{"compound": "Na2Sn2O3", "space_group": "#199", "method": "r²SCAN+rVV10", "volume [Å³ per atom]": 16.1}
{"compound": "AgO", "space_group": "C2/m", "method": "GGA-PBE", "density [g/cm³]": 7.13, "energy above competing phases [meV/atom]": 50, "cohesive energy [eV/atom]": 2.87, "states at Fermi level [per eV per atom]": 0.26, "observed": "AgO (P21/c): density 7.44 g/cm³ (293 K)"}
{"compound": "Sr2BN2(N3)", "space_group": "#123", "method": "r²SCAN", "density [g/cm³]": 3.33, "energy above competing phases [meV/atom]": 102, "cohesive energy [eV/atom]": 4.96}
{"compound": "BaIn2SiS6", "space_group": "#1", "method": "Slack's formula on r²SCAN+rVV10's elastic constants", "lattice thermal conductivity at 300 K by Slack's formula [W/(m K)]": 1.2}
{"compound": "LaAg", "space_group": "Cmcm", "method": "r²SCAN", "formation energy [eV per atom]": -0.26}
{"compound": "Rb3Ni2O4", "space_group": "#63", "method": "r²SCAN", "magnetic moment [μB per atom]": 0.11}
{"compound": "K2V3O8", "space_group": "#100", "method": "r²SCAN+rVV10", "density [g/cm³]": 2.97, "energy above competing phases [meV/atom]": -4, "cohesive energy [eV/atom]": 5.64}
{"compound": "Mn4NCl5", "space_group": "#157", "method": "r²SCAN+U", "volume [Å³ per atom]": 23.1}